Q: What does HSE06 on r2SCAN+rVV10 geometries give for a freestanding (010)-oriented monoclinic ZrO<sub>2</sub> (P21/c) thin film with a thickness of 6 cation layers (O → NH substitution, 1 per 27 Å² on each side) (remark: not checked against measurements; sensitive to the arrangement of H; the k-mesh can miss a band edge)?
A: The ionisation energy (mean of both faces) is 6.95 eV, the electron affinity (mean of both faces) is 2.66 eV and the calculated band gap (counting any surface states) is 4.29 eV.

Task: estimate the one-shot HSE06 on r2SCAN+rVV10 orbitals and geometries result for a freestanding (101)-oriented tetragonal HfO<sub>2</sub> (P42/nmc) thin film with a thickness of 6 cation layers (indexed on a 3.6 × 3.6 × 5.2 Å cell, bare, doped with 2 N for O and 1 O vacancy per 45 Å² cell, dopants in the middle layers) (remark: not checked against measurements; the doped film is only metastable; the k-mesh can miss a band edge).
Answer: ionisation energy (face with the higher vacuum level) 7.49 eV, ionisation energy (face with the lower vacuum level) 7.15 eV, electron affinity (face with the higher vacuum level) 2.42 eV, electron affinity (face with the lower vacuum level) 2.08 eV and calculated band gap (counting any surface states) 5.07 eV